monoclinic ordered GeS0.2Se0.4Te0.4 [Cm, #8], (010)-oriented surface, 4.0 Å thick; PBEsol; valence band maximum below the vacuum level 5.0 eV
alpha-quartz GeO2, (0001)-oriented surface, 7.6 Å thick; PBE+D3(BJ); valence band maximum below the vacuum level 8.3 eV
Nb2O5, nanosheet; PBEsol; valence band maximum below the vacuum level 9.3 eV
CdZnO2 [P3m1], (11-20) surface, 16.8 Å film; r²SCAN; valence band maximum below the vacuum level 5.6 eV
monoclinic NaAgH2F4 [C2/m, #12], (010)-oriented surface, 8.8 Å thick; HSEsol; valence band maximum below the vacuum level 7.2 eV
SrTe2 [Pa-3], (001) surface, 4.0 Å film; PBE; valence band maximum below the vacuum level 4.5 eV
Mg4CdS5 [I-4m2], (100) surface, 6.0 Å film; HSE03; valence band maximum below the vacuum level 6.5 eV
wurtzite GaP, (10-10)-oriented surface, 10.0 Å thick; PBE; valence band maximum below the vacuum level 5.2 eV; vs measured: GaP (F-43m): ionisation energy 5.86 eV
orthorhombic ordered Ge0.5Si0.5O2 [Cmmm, #65], (100)-oriented surface, 15.2 Å thick; WC; valence band maximum below the vacuum level 7.9 eV
wurtzite AgBr [P63mc], (11-20) surface, 4.4 Å film; PBEsol; valence band maximum below the vacuum level 5.9 eV; vs measured: AgBr (Fm-3m): ionisation energy 6 eV (photoemission threshold)
PbHgSe2 [R3m], sheet, 3 layers; PBEsol+D3 (remark: doubtful); valence band maximum below the vacuum level 5.8 eV
HgMgSeTe [R3m], (11-20) surface, 9.0 Å film; r²SCAN+D4; valence band maximum below the vacuum level 5.8 eV